Q: What does DFT-HSE06 give for AcScTeO6 in No. 149 (uniaxially strained by +1% along [0001])?
A: The calculated minimum vertical band gap is 4.883 eV, the strain energy is 0.549 meV/atom and the longitudinal stress in uniaxial tension (+) or compression (−) is 1.209 GPa.

Q: What does DFT-HSE06 give for ordered Hg0.5Zn0.5Se in No. 122?
A: The calculated minimum vertical band gap is 0.960 eV and the harmonic mean of the directional hole effective masses is 0.222 m_e.

Task: estimate the DFT-r2SCAN result for NaGaAsH in No. 156.
Answer: calculated minimum vertical band gap 1.814 eV

Q: What does LC-ωPBE give for ordered TiPtSn0.75Si0.25 in No. 25?
A: The calculated minimum vertical band gap is 5.486 eV.

Q: What does GLLB-SC give for BaCa2As2 in P-3m1 (on the lattice of BaCa2P2)?
A: The calculated minimum vertical band gap is 3.024 eV.

Task: estimate the DFT-HSE06 result for Rb2Sr2AsSb in P4mm (on the lattice of Rb2Ca2AsSb).
Answer: calculated minimum vertical band gap 1.898 eV

Q: What does DFT-HSE06 give for RbSrH2F in No. 123 (cell parameters taken from RbCaH2F)?
A: The calculated minimum vertical band gap is 3.476 eV.

Task: estimate the PBE0 result for ZnAl2SnO6 in P-3m1.
Answer: calculated minimum vertical band gap 1.265 eV

Q: What does B3LYP give for NaLiTeO4 in No. 82 (uniaxial [110] strain of +2.4%, laterally clamped)?
A: The calculated minimum vertical band gap is 5.044 eV, the strain energy is 1.329 meV/atom and the longitudinal stress in uniaxial tension (+) or compression (−) is 1.040 GPa.

Q: What does evGW@r2SCAN give for Ag2HgCl2Br2 in C2 (+2.25% shear strain between [001] and [010])?
A: The calculated minimum vertical band gap is 3.587 eV.

Q: What does HISS give for Ga4P3As in P3m1 (+1% biaxial strain in the (11-20) plane, other dimensions held)?
A: The calculated minimum vertical band gap is 2.105 eV.

Q: What does vdW-DF give for Mg3Cd2HgS6 in No. 156?
A: The calculated minimum vertical band gap is 1.380 eV.

Task: estimate the DFT-r2SCAN result for ZB InP ([110], [001] shear strain component = +2.4%).
Answer: calculated minimum vertical band gap 0.941 eV
As measured, unstrained InP (zincblende, F-43m) has a band gap of 1.42 eV (0 K).

Q: What does DFT-HSE06 give for SiSn in P-6m2 (-1% biaxial strain in the (0001) plane)?
A: The calculated minimum vertical band gap is 0.862 eV.

Task: estimate the DFT-HSE06 result for AgICl6 in No. 225.
Answer: calculated minimum vertical band gap 1.963 eV

Task: estimate the r2SCAN+D3(BJ) result for Ca2LaTaO6 in No. 12.
Answer: calculated minimum vertical band gap 4.157 eV